We ran WC on trigonal Mg₄GeSiO₈ (space group P3m1) and found that its directionally averaged hole effective mass (harmonic mean) is 3.443 m_e.
When PtNiGe (space group I-4m2) is calculated with GGA-PBEsol, the cell parameter a is 3.821 angstrom, the lattice constant c is 6.122 angstrom, the theoretical density is 12.13 g/cm3 and the average nearest-neighbor distance is 2.448 angstrom.
When Ni3Pt (space group R-3m) (on the lattice of Ni3Fe) is calculated with GGA-PBEsol, the ħω_p,c is 6.461 eV, the ρ_0λ averaged over transport directions is 4.394 10⁻¹⁶ Ω m², the ρ_0λ within the basal plane is 4.152 10⁻¹⁶ Ω m² and the out-of-plane (c-axis) ρλ product is 4.974 10⁻¹⁶ Ω m².
We ran HSE06@PBE on orthorhombic Sn₂SiGeO₈ (space group Pmmm) (-1% biaxial strain in the (001) plane) and found that its calculated minimum direct band gap is 3.080 eV.
We ran GGA-PBE on orthorhombic SnGe₂O₆ (space group C222) and found that its volume is 18.8 A^3/atom.
We ran MACE-MPA-0 (machine-learned potential) on tetragonal Sn₇Ir₅ (space group I4mm) (+3% uniaxial strain along [001], other dimensions held) and found that its strain-induced change in total energy is 11.34 meV atom⁻¹ and its applied uniaxial stress (σ > 0 for tension) is 5.792 GPa.
When rhombohedral Sn₂NiPtHf₂ (space group R3m) is calculated with mBJ, the m_e* is 0.78 m_e.
When trigonal SnSiO₄ (space group P3̄m1) is calculated with SevenNet-0 (machine-learned potential) (remark: without LO-TO splitting), the highest Γ-point phonon frequency is 1128 1/cm.
When rhombohedral BiSbSe₃ (space group R3m) is calculated with r2SCAN+D4, the ΔE_f is -0.35 eV per atom.
When orthorhombic AlGa₅P₆ (space group C222) (+2.4% biaxial strain in the (001) plane) is calculated with r²SCAN, the lowest optical phonon frequency at Γ (imaginary shown as negative) is 102.9 1/cm, the average ε_∞ is 9.185 and the isotropically averaged refractive index n(λ → ∞) is 3.031.
We ran r²SCAN on rhombohedral Sn₃Ga₃CaSr₂H₃ (space group R3) and found that its lowest optical phonon frequency at Γ (imaginary shown as negative) is 73.51 1/cm.
We ran GGA-PBEsol on GeZrO4 (space group Cmmm) (+1% uniaxial strain along [010]) and found that its static ε_r is 25.8.
We ran MEAM (force field) on orthorhombic Co₂Fe₂Mn (space group Fmmm) (+0.75% biaxial strain in the (001) plane) (remark: doubtful: it relaxed to a cell whose proportions differ from the given one's by over 8%) and found that its volume is 11.6 A^3/atom.
When monoclinic ScYB₂N₄ (space group Cm) is calculated with r²SCAN (remark: doubtful), the m_e* is 0.93 m_e.
When trigonal ZnPb₂Se₃ (space group P3̄m1) is calculated with PET-MAD-S 1.6 (machine-learned potential), the lowest optical phonon frequency at Γ (imaginary shown as negative) is -28.08 1/cm.
When tetragonal RuZrSr₂O₆ (space group I4/m) (-1.6% biaxial strain in the (100) plane) is calculated with GGA-PBEsol, the density of states within about 0.2 eV of the Fermi energy is 0.267 states/eV per atom, the spin polarization near the Fermi level is -93.68 % and the highest spin magnetic moment among all atomic sites is 1.400 μB.